Q: What does r2SCAN give for RbPaO3 (R-3m)?
A: The density is 5.92 g/cm³, the energy above competing phases is 215 meV/atom and the cohesive energy is 6.24 eV/atom.

Q: What does r2SCAN give for ZrAs2O7 (P21)?
A: The electronic permittivity by r2SCAN is 2.92.

Q: What does HSE (25% exact exchange, 33% in cubic BN) defect energies in mass action give for BAs, doped with 10^18.72 cm⁻³ Be, grown at 900 °C with anion share 0.33 (remark: an upper limit)?
A: The log10 of the compensating charge per cm³ is 12.

Task: estimate the HSE06 defect energies with mass action result for Nb-doped WSe2 (10^20.65 cm⁻³) grown at 1100 °C with an anion share of 0.5.
Answer: log10 of the holes per cm³ 20.65, log10 of the solubility per cm³ 21.03 and supersaturation -0.260 eV

Q: What does VASP (PBE-TS) give for SiO2 of zeolite framework type ATO at a temperature of 355 K and a pressure of 4 bar (pure xenon gas)?
A: The barrier through the crystal is 0.726 RT and the log10 of the Henry constant in mmol/(g bar) is 1.45.

Q: What does r2SCAN give for the AlLa2Ru2 (112) surface (Immm)?
A: The surface energy is 0.94 J/m².

Q: What does vdW-DF-cx give for ClSSm (Pmmn)?
A: The density is 4.39 g/cm³ and the energy above competing phases is 81 meV/atom.

Q: What does a learned potential, which relaxed it where DFT didn't give for BiCuYb (P6_3mc)?
A: The volume, as a learned potential alone relaxes it is 23.23 Å³ per atom, the formation energy, as a learned potential alone relaxes it is -0.560 eV per atom and the energy above rivals, as a learned potential alone relaxes it is 14 meV per atom.

Q: What does r2SCAN+rVV10 give for AcRh (Pm-3m)?
A: The density is 10.99 g/cm³, the energy above competing phases is 190 meV/atom, the cohesive energy is 5.36 eV/atom and the states at Fermi level is 0.61 per eV per atom.

Task: estimate the DFT code (PBEsol) result for Si: silicon with 3 Si removed, in charge state −2, structure df3870.
Answer: energy from the start -1.75 eV

Q: What does r2SCAN+rVV10 give for CaNi4Yb (F-43m)?
A: The largest atomic moment is 0.27 μB, the magnetisation is 0.14 T, the size of the spin polarisation at Fermi level is 41 % and the lead of parallel spins over the best other order is 4 meV per magnetic atom.

Task: estimate the r2SCAN with independent particles and HSE06's gap, where absorption reaches 1 per μm result for BaBr4Zn (I4_1/a) (gap: HSE06, wavelength: 589, thickness: 500).
Answer: photon energy at which absorption reaches 1 per μm 4.88 eV

Task: estimate the r2SCAN+rVV10 result for Br3Rh (C2/m).
Answer: density 5.50 g/cm³, energy above competing phases -563 meV/atom and cohesive energy 3.13 eV/atom
Experiment gives it a density of 5.56 g/cm³ (monoclinic).

Task: estimate the r2SCAN result for the Heusler AlPt2Sc (111) surface.
Answer: surface energy 1.47 J/m²

Task: estimate the r2SCAN result for Hf2InO8Sb (C2/m).
Answer: magnetic moment 0.00 μB per atom

Task: estimate the PBE result for the BaIn3Y2 (001) surface (P4/mmm) (different surface termination).
Answer: surface energy 0.70 J/m²

Task: estimate the r2SCAN+D4 result for AlB2N3 (P-62m).
Answer: calculated band gap 3.22 eV

Q: What does PBE give for Au3CsGe3La2 (P-6m2)?
A: The formation energy is -0.64 eV per atom.

Q: What does r2SCAN+rVV10 give for H2La (P6_3mc)?
A: The largest atomic moment is 0.14 μB, the magnetisation is 0.19 T, the size of the spin polarisation at Fermi level is 17 % and the lead of parallel spins over the best other order is 42.9 meV per magnetic atom.

Q: What does our DFT code (PBEsol) give for Ge: germanium with 4 O and 1 Sn added, and 1 Ge removed, structure 41953c?
A: The energy from the start is -0.10 eV.

Task: estimate the r2SCAN+rVV10 result for ordered Ba0.2Ca0.8Te (P6_3/mmc).
Answer: magnetic moment 0.00 μB per atom

Q: What does r2SCAN give for the CsH5La5S4 (0001) surface (R3m) (different surface termination)?
A: The surface energy is 0.85 J/m².

Task: estimate the r2SCAN result for ErNi2Tb2 (C2/m) (remark: 4f moments left out).
Answer: magnetic moment 0.05 μB per atom

Task: estimate the Band-to-band tunnelling model with HSE06 gap and PBE momentum matrix elements result for a 21-micron zincblende BN film with a doping level of 2 x 10^15 cm^-3 (remark: an upper limit).
Answer: log10 of the tunnelling current at breakdown -20 A/cm²